Calculated properties

Crystal; System; Functional; Remark; Result
amorphous In-Ga mixed oxide with a molar In-to-Ga ratio of 1:1; Ga atom (bonded to 4 O at 1.83 to 1.88 Å) (the lower in coupling of 2 such), pristine structure from quench run 4; HSE06 on r2SCAN geometries; "such values missed their lab check; a learned potential made the glass"; NQCC C_Q for Ga-71 -12.7 MHz
non-crystalline InGaZnO₄; "Ga atom (bonded to 4 O; 3.33 Å from the defect) at interstitial H (charge -1; as H on metal; nearest metals Zn at 1.7 Å, Zn at 1.8 Å, In at 2.2 Å, Zn at 2.5 Å and In at 3.2 Å)"; LAK on r2SCAN geometries; "such values missed their lab check; a learned potential made the glass; usually not the lowest form at this charge"; NQCC C_Q for Ga-71 17.6 MHz
amorphous In-Ga-Zn-O (In:Ga:Zn = 1:2:1); "Ga atom (bonded to 4 O; 1.95 Å from the defect) at an O vacancy (charge +2; the missing O was bonded to 1 In and 2 Ga; nearest metals Ga at 2.0 Å, In at 2.4 Å, Ga at 2.6 Å, Zn at 2.6 Å and In at 3.2 Å)"; r²SCAN; "such values missed their lab check; a learned potential made the glass; includes a lasting rearrangement of the glass; the sign means little, as η is near 1"; "NQCC C_Q for Ga-71 -19.2 MHz; quadrupole asymmetry parameter η 0.94"
amorphous Ga-Zn mixed oxide with a molar Ga-to-Zn ratio of 1:5; Ga atom (bonded to 4 O at 1.79 to 1.86 Å), pristine structure from quench run 1; r²SCAN; "such values missed their lab check; a learned potential made the glass"; "NQCC C_Q for Ga-71 -6.8 MHz; quadrupole asymmetry parameter η 0.51"
non-crystalline Ga₂O₃; "Ga atom (bonded to 5 O; to 4 O without the defect; 2.51 Å from the defect) at interstitial H (charge -1; as a hydroxyl; nearest metals Ga at 2.5 Å, Ga at 2.5 Å, Ga at 2.6 Å, Ga at 2.7 Å and Ga at 2.7 Å)"; LAK on r2SCAN geometries; "such values missed their lab check; a learned potential made the glass; metals trap two of the electrons, and in HSE06 such forms are almost never as stable as charge +1; includes a lasting rearrangement of the glass"; NQCC C_Q for Ga-71 -15.4 MHz
amorphous In-Ga mixed oxide with a molar In-to-Ga ratio of 1:2; Ga atom (bonded to 4 O at 1.80 to 1.93 Å), pristine structure from quench run 2; HSE06 on r2SCAN geometries; "such values missed their lab check; a learned potential made the glass"; NQCC C_Q for Ga-71 24.8 MHz
amorphous In-Ga-Zn-O (In:Ga:Zn = 3:1:2); Ga atom (bonded to 6 O at 1.97 to 2.04 Å), pristine structure from quench run 3; r2SCAN with semicore states; "such values missed their lab check; a learned potential made the glass"; NQCC C_Q for Ga-71 -7.4 MHz
amorphous In-Ga-Zn-O (In:Ga:Zn = 1:3:2); "Ga atom (bonded to 4 O; 2.16 Å from the defect) at an O vacancy (charge +2; the missing O was bonded to 1 In and 2 Ga; nearest metals Ga at 2.2 Å, In at 2.6 Å, Ga at 3.0 Å, Zn at 3.4 Å and In at 3.5 Å)"; HSE06 on r2SCAN geometries; "such values missed their lab check; a learned potential made the glass; includes a lasting rearrangement of the glass"; NQCC C_Q for Ga-71 14.2 MHz
amorphous Ga-Zn mixed oxide with a molar Ga-to-Zn ratio of 2:1; "Ga atom (bonded to 4 O; 3.40 Å from the defect) (the higher in coupling of 2 such) at an O vacancy holding two H (charge 0; as two H on metals; the missing O was bonded to 3 Ga; nearest metals Ga at 1.9 Å, Ga at 2.0 Å, Ga at 2.4 Å, Ga at 3.3 Å and Ga at 3.4 Å)"; LAK on r2SCAN geometries; "such values missed their lab check; a learned potential made the glass"; NQCC C_Q for Ga-71 11.1 MHz
amorphous In-Ga-Zn-O (In:Ga:Zn = 3:1:1); "Ga atom (bonded to 4 O; to 5 O without the defect; 2.75 Å from the defect) at interstitial H (charge -1; as H on metal; nearest metals In at 1.9 Å, In at 1.9 Å, Ga at 2.7 Å, Zn at 3.0 Å and Zn at 3.0 Å)"; HSE06 on r2SCAN geometries; "such values missed their lab check; a learned potential made the glass; usually not the lowest form at this charge; includes a lasting rearrangement of the glass"; NQCC C_Q for Ga-71 22.7 MHz
amorphous In-Ga oxide (In:Ga = 3:1); "Ga atom (bonded to 4 O; 3.42 Å from the defect) at interstitial H (charge -1; as H on metal; nearest metals In at 1.8 Å, In at 1.9 Å, Ga at 3.1 Å, In at 3.2 Å and In at 3.4 Å)"; LAK on r2SCAN geometries; "such values missed their lab check; a learned potential made the glass; usually not the lowest form at this charge; includes a lasting rearrangement of the glass"; NQCC C_Q for Ga-71 14.4 MHz
amorphous In-Ga-Zn-O (In:Ga:Zn = 2:2:1); Ga atom (bonded to 4 O at 1.84 to 1.87 Å), pristine structure from quench run 7; LAK on r2SCAN geometries; "such values missed their lab check; a learned potential made the glass"; NQCC C_Q for Ga-71 -11.8 MHz